crystal, case, theory, remark, transition-state C–H bond length for the bond being broken [angstrom], "ν‡ (magnitude of the imaginary frequency, fixed slab) [cm^-1]", Bader charge on the adsorbate in the transition state (net) [e], ZPE(TS) − ZPE(reactant state) [eV]
CH₃C(C)C(C)CH₂* → CH₂C(C)C(C)CH₂* + H* on Ru(0001) already carrying 3.9 × 10¹⁴ O adatoms/cm², 1.02 nm² of surface per periodic cell, rev-vdW-DF2, "the layer rearranges into a higher form than its reference, and a lower one may exist", 1.48, 814, -0.96, -0.15